DFT results

1. a-SiO₂ grown on Ge (001), slab 1 of 3: r²SCAN+rVV10 (remark: an idealized interface; not checked against measurements) inverse interface capacitance 1/Ci (ions frozen) 3.7 m²/F, added EOT (electronic response only) 1.3 Å
2. Pt_Ti substitutional defect at the Ti₃SiC₂(0001)//4H-SiC(0001) interface, 3.05×10¹⁴ atoms/cm²: r²SCAN (remark: an idealized interface; this method failed its lab check on Si and Ge) energy of segregation to the interface from within Ti₃SiC₂ 0.29 eV, ΔSBH for electrons (doped − undoped) -0.44 eV
3. YAu on F-terminated diamond(111): r²SCAN interface energy -4.58 J m⁻²
4. Ni (111)/rock salt-type MgO (001) interface: r²SCAN+rVV10 (remark: this method failed a lab check: a work of adhesion's change between two substrates) ideal work of separation 1.08 J m⁻², min(W_sep, 2γ_metal) 1.08 J m⁻², equilibrium wetting angle θeq 124 degrees; vs expt.: Ni on MgO: work of adhesion = 0.788 J/m² (liquid metal, sessile drop)
5. Cu₃Au (111)/anti-CdI2-type Ta₂C (0001) interface: r²SCAN+rVV10 ideal work of separation 4.26 J m⁻², min(W_sep, 2γ_metal) 3.26 J m⁻², equilibrium wetting angle θeq 0 degrees, equilibrium interfacial distance d0 2.23 Å
6. Be in place of Ga at the interface of NiAl(001) on GaAs(001), 1.56×10¹⁴ per cm²: HSE (remark: a coarse k-mesh; a lone dopant may differ; an idealized interface; the same calculation in r2SCAN failed its lab check on Si and Ge) ΔSBH for electrons (doped − undoped) 0.41 eV
7. a-B₀.₅Be₀.₅O₀.₉₁N₀.₂₃/4H-SiC: r²SCAN with hybrid band edges (remark: a learned potential made the glass) valence band step from the insulator to the semiconductor 2.174 eV
8. PtS₂ (0001) [P-3m1]/Ge (111) [Fd-3m] junction: r²SCAN+rVV10 with HSE06 band edges valence band step from the substrate to the film -0.52 eV, conduction band step from the substrate to the film 0.01 eV
9. AlSb (110)–VPd₃ interface: r²SCAN interface energy -0.62 J m⁻²
10. BeTe (001)–Pd₂Ga interface: r²SCAN with HSE06 band edges (remark: this method failed its lab check) n-type Schottky barrier 1.81 eV, p-type Schottky barrier 0.60 eV
11. Pmn21 WTe2(001) on F-43m BP(110): r²SCAN+rVV10 with HSE06 band edges (remark: this method failed a lab check: a barrier's change between two metals on one substrate) n-type Schottky barrier 0.93 eV, p-type Schottky barrier 1.02 eV
12. AlP (100) [F-43m]/CaZnF₄ (001) [I4₁/a] junction: r²SCAN+rVV10 with HSE06 band edges valence band step from the substrate to the film 5.55 eV, conduction band step from the substrate to the film -0.01 eV